Calculated properties

DFT (r2SCAN) gives an O atom (bonded to 3 Ga; 3.09 Å from the defect) at interstitial H (charge +1; as a hydroxyl; nearest metals Ga at 2.4 Å, Zn at 2.5 Å, Ga at 2.6 Å, Ga at 3.0 Å and Ga at 3.1 Å) in amorphous gallium-zinc oxide (2:1 Ga:Zn) (remark: such values missed their lab check; a learned potential made the glass) a ¹⁷O C_Q of 4.07 MHz and an EFG asymmetry parameter η of 0.44.
PBEsol on r2SCAN geometries predicts that Mo-site Rh in MoP (P-6m2) (remark: not checked against measurements) has a Rh impurity formation energy, referenced to bulk Rh and bulk Mo of 1.19 eV.
DFT (r2SCAN) gives Hf-site Nb neighboring O-site C in baddeleyite-type HfO2 (lowest formation energy configuration for each q) (remark: not checked against measurements) a lowest principal value of the defect elastic dipole, q = -1, Fermi energy at the valence-band maximum (expansion positive) of 0.0 eV, an intermediate principal double-force moment of the defect (elastic dipole, positive = expansive), charge -1, Fermi level at the top of the valence band of 2.5 eV and a largest principal value of the elastic dipole tensor in charge state -1 with the Fermi level at the VBM (positive for lattice expansion) of 6.2 eV.
harmonic transition-state theory on RPBE//rev-vdW-DF2 predicts that the reaction Ru(dmbd)(CO)3* → Ru(dmbd)(CO)2* + CO* on Ru(0001) precovered with 7.5 CO per nm² (1.59 nm² cell, dmbd: 2,3-dimethylbutadiene) (remark: may be too fast, as any rise to the separated fragments isn't counted) has a log10 γ (reaction probability per gas-phase collision with the surface, no blocking by the layer, 300 °C) of -15.4.
PBEsol on HSE06 geometries predicts that Mo on Ti's site in tetragonal SrTiO3 (I4/mcm) (charge +1, spin 1/2, about C1 symmetry, nucleus: O with 1 Mo at 1.94 Å, 1 Ti at 2.02 Å and 2 Sr at 2.72 to 2.76 Å, 1.94 Å from the atom with the most spin) (remark: some of the distortion may be the host's own) has a Fermi contact hyperfine coupling a_iso of ¹⁷O of 1.63 MHz, a ¹⁷O anisotropic HFCC A_aniso (A∥ = A_iso + 2A_aniso) of -6.39 MHz, a ¹⁷O quadrupolar coupling constant CQ of -1.22 MHz and a spin density integrated over the atom's Voronoi cell of 0.049 electrons.
LAK + Landauer transport predicts that Ti at the Σ7 (111) twist grain boundary in fcc Cu (substituting for Cu, 2.58 solute atoms per nm²) (remark: the same calculation in r2SCAN missed its lab check on pure metals' clean boundaries; the solute changed the boundary's structure; may not be converged) has an excess specific resistance relative to the clean boundary of 0.332 fΩ m², a resistance-area product of 0.437 fΩ m², a ⟨R⟩, average electron reflection probability of 32.7 % and a ballistic Landauer conductance per unit area of 0.7495 ×10¹⁵ S/m².
hybrid DFT (HSE06) predicts that Zr-site Ag in baddeleyite (ZrO2) (charge -2, spin 1/2, about C1 symmetry, nucleus: O with 3 Zr at 2.15 to 2.23 Å and 1 Ag at 2.21 Å, 2.21 Å from the atom with the most spin) has an oxygen-17 hyperfine interaction tensor eigenvalue closest to zero of -30.3 MHz, a principal component of A(¹⁷O) with the second-largest magnitude of -30.3 MHz, a largest-magnitude principal value of the ¹⁷O hyperfine tensor of -92.1 MHz and a core contribution to the ¹⁷O Fermi contact term of 17.0 MHz.
PBEsol + Landauer transport predicts that the Σ7 (0001) twist grain boundary in hcp Ti (remark: the same calculation in r2SCAN missed its lab check; its magnetic state is unsure) has a resistance-area product of 1.94 fΩ m², a ⟨R⟩, average electron reflection probability of 58.1 % and a ballistic Landauer conductance per unit area of 0.2993 ×10¹⁵ S/m².
r2SCAN with half a core hole gives an O atom (neighbours Zn at 1.95 Å (which has 4 O), In at 2.09 Å (6 O), In at 2.11 Å (6 O)) in amorphous In-Zn oxide (In:Zn = 2:1) (defect-free, quenched sample 2, 1 eV broadening, energy scale calibrated to ZnO's measured peak) (remark: such values missed their lab check; a learned potential made the glass) an O K-edge onset energy (σ = 0.25 Mb) of 530.70 eV, an E_centroid (O K-edge XAS, 528–548 eV) of 538.66 eV, an E_peak (O K-edge XAS, peak 1 of 4) of 532.6 eV, an E_peak (O K-edge XAS, 2nd of 4 peaks) of 538.7 eV, an energy of the 3rd of 4 absorption maxima at the oxygen K edge of 540.9 eV and a 4th peak energy in O K-XANES (of 4 peaks) of 545.0 eV.
harmonic transition-state theory on optB88-vdW//rev-vdW-DF2 gives the elementary step ScI3* → ScI2* + I* on Al3Sc(111) (Al/Sc termination, CH3CH(CH2)CH3 precoverage 3.4 nm⁻²) (A = 1.16 nm²) (remark: the same calculation in rev-vdW-DF2 missed its lab check on clean surfaces' barriers; the layer rearranges into a higher form than its reference, and a lower one may exist; the barrier may be too high, as the path starts above the reactants' lowest state; the saddle has no imaginary mode on a rigid slab; may be too fast, as any rise to the separated fragments isn't counted) a log10 of the forward rate constant in s⁻¹ at 200 °C of 7.6, a log10 of the forward rate constant in s⁻¹ at 300 °C of 8.4 and a log10 of the forward rate constant in s⁻¹ at 400 °C of 9.0.
harmonic transition-state theory on RPBE//rev-vdW-DF2 gives the reaction Co(Me-amd)2* → Co(CH3NC(CH2)NCH3)(Me-amd)* + H* on Si-terminated CoSi2(111) precovered with 8.1 H per nm² (1.49 nm² cell, Me-amd: N,N'-dimethylacetamidinate) (remark: the layer has a lower arrangement that the search missed; may be too fast, as any rise to the separated fragments isn't counted) a log10 γ (reaction probability per gas-phase collision with the surface, no blocking by the layer, 300 °C) of -10.2.
r2SCAN ΔSCF on r2SCAN+rVV10 geometries predicts that a Br atom (bonded to Hf; one of 4 alike) of intact adsorbed HfBr4 on amorphous Si2N2O surface with NH2, OH and NH densities of 1.7, 3.4 and 3.4 nm⁻², respectively (0.85 nm⁻² coverage) (remark: not checked against measurements; one small patch, and a learned potential made the glass; the surface is metastable, as it has a lower form) has a Br 3d5/2 binding energy shift relative to Br bonded to Hf in gas-phase HfBr4 of -2.30 eV, an initial-state component of the Br 3d5/2 binding energy shift with respect to Br bound to Hf in gaseous HfBr4 of -1.49 eV and a screening contribution to the Br 3d5/2 binding energy shift with respect to Br bound to Hf in gaseous HfBr4 of -0.81 eV.
rev-vdW-DF2 predicts that SiH4 on Mo(321) with 10.8 preadsorbed F atoms per nm² (A = 1.11 nm²) (remark: this method missed its lab check on clean surfaces; the layer rearranges into a higher form than its reference, and a lower one may exist; an adsorbed state may be short-lived; it may split as it lands) has an adsorption energy E_ads (negative = bound) of -0.79 eV.
transition-state theory on PBEsol with r2SCAN+rVV10's prefactor predicts that Au_1 on W(100) (remark: the same calculation in r2SCAN+rVV10 missed its lab check on barriers) has a jump rate per path in the next-easiest direction after the easiest at 25 °C of 530 s⁻¹, a jump rate per path in the next-easiest direction after the easiest at 100 °C of 40000 s⁻¹, a jump rate per path in the next-easiest direction after the easiest at 250 °C of 5.6e+06 s⁻¹ and a jump rate per path in the next-easiest direction after the easiest at 400 °C of 8.6e+07 s⁻¹.
r2SCAN+rVV10 predicts that a single Br atom on pristine freestanding graphene (at the saddle point for passage through the sheet) (remark: bonds of the sheet break open; within the noise) has a 3rd highest guest harmonic frequency in the rigid-membrane approximation of 46 1/cm.
DFT (r2SCAN) gives amorphous Ta40W35Si25 with one W atom replaced by Re (arithmetic mean over sites) (remark: not checked against measurements; a learned potential made the glass; only 2 sites gave a value) an E_sub (vs. bulk Re and bulk W) of -0.45 eV.
DFT (LDA) predicts that vacancy-compensated Al-doped rocksalt Zn0.67Mg0.33O (Al on 4.17% and vacancies on 2.08% of all cation sites) (σ = 0, single SQS configuration, Zn29Mg16Al2O48) (remark: the same calculation in r2SCAN+rVV10 missed its lab check) has an energy relative to the wurtzite phase of 13.4 meV per formula unit.
r2SCAN+rVV10//rev-vdW-DF2 gives solid Y(C11H21Si2)3 (C11H21Si2 has SMILES C[Si](C)(C)c1cc[c-]([Si](C)(C)C)c1) (molecular crystal, space group P21/c, 4 formula units per primitive cell) (remark: the same calculation in rev-vdW-DF2 missed its lab check on differences between like compounds) a ΔE_sub (static, no vibrations) of 178.0 kJ mol⁻¹ and an enthalpy of sublimation at 298 K, estimated as the static sublimation energy minus 2RT of 173.1 kJ mol⁻¹.
r2SCAN with HSE06 band edges predicts that C-site vanadium in Si2CN4 (Aea2) (μ_V − μ_V(elemental) = -2.71 eV, μ_C − μ_C(elemental) = 0 eV) (remark: the host itself is unstable; the chemical potentials are unsure; not converged with the cell's size; an unsure finite-size correction; not checked against measurements) has a ΔEf(q = -3) with the Fermi energy at the VBM of 16.86 eV, a ΔEf(q = -4) with the Fermi energy at the VBM of 22.84 eV and a ΔEf(q = -5) with the Fermi energy at the VBM of 29.00 eV.
hybrid DFT (HSE06) predicts that the oxygen vacancy near the interface between HfO2 and Ga-terminated GaAs(001) (1.1 Å into the amorphous HfO2 from interface 2, the lower cation-terminated (001) face of GaAs against HfO2, at a site bonded to 1 Ga + 2 Hf) (remark: one site in one model; one charge is only metastable; includes a wider rearrangement of the stack; the defect moves or rebonds away from this site; not converged with the cell's size; a lower structure may be missing; this method missed its lab check) has an energy of the +2/+1 transition level relative to the valence-band edge of GaAs of 3.74 eV, a trap depth below the GaAs conduction band edge, +2/+1 transition of -2.49 eV, a (+2/+1) charge transition level above the VBM of amorphous HfO2 of 5.93 eV, a depth of the (+2/+1) defect level below the conduction band edge of amorphous HfO2 of -0.38 eV, an energy of the +2/0 transition level relative to the valence-band edge of GaAs of 1.99 eV and a trap depth below the GaAs conduction band edge, +2/0 transition of -0.75 eV.
DD-PBE0 on HSE06 geometries gives Si on the Hf site neighboring Si on the Hf site in zircon-type HfSiO4 (charge +2, spin 1, about C1 symmetry, nucleus: O with 1 Si at 1.59 Å and 1 Hf at 2.08 Å, 3.07 Å from the atom with the most spin) a Fermi contact hyperfine coupling a_iso of ¹⁷O of -11.6 MHz, a ¹⁷O anisotropic HFCC A_aniso (A∥ = A_iso + 2A_aniso) of -1.99 MHz, a ¹⁷O quadrupolar coupling constant CQ of -3.26 MHz and a spin density integrated over the atom's Voronoi cell of 0.027 electrons.
PBEsol on r2SCAN+rVV10 geometries predicts that a shorted capacitor of wurtzite Al0.67Sc0.33N (0001) between Ti-ended TiN(111) electrodes (8 cation planes thick, ordered alloy with zigzag chains of the rarer cation, rock-salt TiN strained to fit the film, abrupt single-domain model, with W in place of the metal of the electrode's first plane at its top interface) (remark: not checked against measurements; the electrode is strained by up to 5.6%; an electrode reconstructed; such voltages were far off in lab checks, mostly with the wrong sign) has an internal bias voltage at zero displacement field (top minus bottom electron barrier height) of -0.10 V.
LAK on r2SCAN geometries predicts that zinc-blende SiC (3C, F-43m) with 6.25% Mg substitution on the C sublattice (3.0×10²¹ dopants/cm³) (without spin-orbit coupling, r2SCAN cell size and shape kept as before doping, periodically spaced neutral dopants, local point group 3m) (remark: not checked against measurements; another form is close in energy, and other methods may prefer it; one dopant per cell can't show mixed charge states) has a no. of free carriers per dopant (host conduction or valence band) of 0.00.
rev-vdW-DF2 predicts that the sublimation 1/2 Al2(NMe2)4(Me)2(s) → AlC5H15N2(g) (molecular crystal, P21/c, Z = 4 per primitive cell, hypothetical packing taken from the Ga analogue, ordered model of a disordered structure) (remark: this method missed its lab check on differences between like compounds) has a vibrational zero-point energy of the vapour relative to the solid of -5.7 kJ mol⁻¹.